Na4SnSe4 [P-421c], (001) surface, 7.3 Å film by DFT-HSE06 -> E_vac − E_CBM 3.66 eV
In4As3Sb [P1, No. 1], neutral arsenic-on-antimony antisite defect, 32-atom simulation cell by DFT-r2SCAN -> average nearest-neighbor outward relaxation at the defect site -0.138 Å, largest host-atom relaxation distance 0.144 Å
KLaO2 [P63/mmc, No. 194], neutral potassium vacancy, 32-atom simulation cell by DFT-r2SCAN -> net magnetic moment of the simulation cell (spin only) 1 Bohr magnetons, maximum spin magnetic moment on a single atom 0.085 Bohr magnetons
TiPt6Ga [P4/mmm, No. 123], iron replacing platinum (next to 2 Ga, 8 Pt and 2 Ti), substitution level 1/24 by DFT-r2SCAN -> ΔE_sub 0.33 eV